Calculated properties

formula, symmetry, theory, mixing energy relative to AlBN2 and AlBP2 in the P-4m2 structure [meV per atom]
AlBPN, No. 24, PET-OMat-S (machine-learned potential), 193.5